First-principles data

[transition-state theory on optB88-vdW//r2SCAN+rVV10] amorphous SiO2 film surface with an areal OH density of 4.1/nm², tricarbonyl(trimethylenemethane)ruthenium adsorbed on a full inhibitor layer of butanoic acid (bound by nPrCOOH + OH* → C4H7O2* + H2O; 3.4 per nm²), A = 1.45 nm² per cell (remark: not checked against measurements; one patch of a glass that a learned potential made; the slab has a lower form; with estimated vibrations): Arrhenius activation energy of molecular desorption (250 °C) = 0.82 eV, log10 of the rate constant of molecular desorption in s⁻¹ (150 °C) = 7.7, log10 of the rate constant of molecular desorption in s⁻¹ (250 °C) = 9.6, log10 of the rate constant of molecular desorption in s⁻¹ (350 °C) = 10.9
[transition-state theory on ωB97M-V//r2SCAN+rVV10] amorphous Si3N4, surface groups: 4.3 NH2/nm² + 4.3 NH/nm², (cyclopentadienyl)tris(dimethylamido)hafnium adsorbed on a full inhibitor layer of methanesulfonic acid (bound by MeSO3H + NH2* → CH3SO3* + NH3; 3.4 per nm²), less one molecule per cell,, A = 1.16 nm² per cell (remark: not checked against measurements; one patch of a glass that a learned potential made; the slab has a lower form; with estimated vibrations): Arrhenius activation energy of molecular desorption (250 °C) = 1.00 eV, log10 of the rate constant of molecular desorption in s⁻¹ (150 °C) = 7.2, log10 of the rate constant of molecular desorption in s⁻¹ (250 °C) = 9.5, log10 of the rate constant of molecular desorption in s⁻¹ (350 °C) = 11.0
[transition-state theory on r2SCAN+rVV10] bare Ru(0001), pentakis(dimethylamido)tantalum adsorbed on a full inhibitor layer of acetylacetone (enol) (bound by Hacac → C5H7O2* + ½ H2; 2.5 per nm²), less one molecule per cell,, 1.57 nm² cell (remark: not checked against measurements; with estimated vibrations): Arrhenius activation energy of molecular desorption (250 °C) = 1.06 eV, log10 of the prefactor of molecular desorption in s⁻¹ (250 °C) = 19.6, log10 of the rate constant of molecular desorption in s⁻¹ (150 °C) = 7.0, log10 of the rate constant of molecular desorption in s⁻¹ (250 °C) = 9.5, log10 of the rate constant of molecular desorption in s⁻¹ (350 °C) = 11.1
[transition-state theory on optB88-vdW//r2SCAN+rVV10] bare W(110) surface, tetrakis(dimethylamido)hafnium adsorbed on a full inhibitor layer of pyridine (bound by pyridine → C5H4N* + ½ H2; 4.7 per nm²), less one molecule per cell,, A = 1.48 nm² per cell (remark: not checked against measurements; with estimated vibrations): Arrhenius activation energy of molecular desorption (250 °C) = 0.92 eV, log10 of the rate constant of molecular desorption in s⁻¹ (150 °C) = 8.1, log10 of the rate constant of molecular desorption in s⁻¹ (250 °C) = 10.2, log10 of the rate constant of molecular desorption in s⁻¹ (350 °C) = 11.6
[transition-state theory on optB88-vdW//r2SCAN+rVV10] bare Mo(110) surface, benzotriazole adsorbed, A = 1.12 nm² per cell (remark: not checked against measurements): Arrhenius activation energy of molecular desorption (250 °C) = 3.54 eV, log10 of the rate constant of molecular desorption in s⁻¹ (150 °C) = -22.7, log10 of the rate constant of molecular desorption in s⁻¹ (250 °C) = -14.6, log10 of the rate constant of molecular desorption in s⁻¹ (350 °C) = -9.2, log10 of the rate constant of molecular desorption in s⁻¹ (450 °C) = -5.3
[transition-state theory on rev-vdW-DF2//r2SCAN+rVV10] amorphous HfO2 film surface with an areal OH density of 6.7/nm², tetrakis(ethylmethylamido)hafnium adsorbed on a full inhibitor layer of butylphosphonic acid (bound by BuPO3H2 + OH* → PC4H10O3* + H2O; 3.3 per nm²), less one molecule per cell,, A = 1.19 nm² per cell (remark: not checked against measurements; one patch of a glass that a learned potential made; with estimated vibrations): Arrhenius activation energy of molecular desorption (250 °C) = 1.16 eV, log10 of the rate constant of molecular desorption in s⁻¹ (150 °C) = 6.7, log10 of the rate constant of molecular desorption in s⁻¹ (250 °C) = 9.3, log10 of the rate constant of molecular desorption in s⁻¹ (350 °C) = 11.1
[transition-state theory on r2SCAN+rVV10] amorphous Al2O3 film surface with an areal OH density of 7.2/nm², H2O adsorbed on a full inhibitor layer of ethanol (bound by EtOH + OH* → C2H5O* + H2O; 5.4 per nm²), A = 1.11 nm² per cell (remark: this method missed its lab check on layers' densities and losses; one patch of a glass that a learned potential made; the reference surface relaxed to a lower form; the slab has a lower form): Arrhenius activation energy of molecular desorption (250 °C) = 0.76 eV, log10 of the prefactor of molecular desorption in s⁻¹ (250 °C) = 16.1, log10 of the rate constant of molecular desorption in s⁻¹ (150 °C) = 7.1, log10 of the rate constant of molecular desorption in s⁻¹ (250 °C) = 8.8, log10 of the rate constant of molecular desorption in s⁻¹ (350 °C) = 10.0, log10 of the rate constant of molecular desorption in s⁻¹ (450 °C) = 10.8